Simulation summary

compound	symmetry	theory	density of electronic states g(E) within roughly 0.4 eV on either side of the Fermi level [states/eV per atom]	spin polarization around the Fermi energy [%]	VRH shear modulus G [GPa]	aggregate Young's modulus Y (VRH) [GPa]	single-crystal elastic constant C11 [GPa]	single-crystal elastic constant C12 [GPa]
Fe2Rh3Cu	P-3m1	r²SCAN	0.661	-20.72	86.37	228.5	359.6	156.2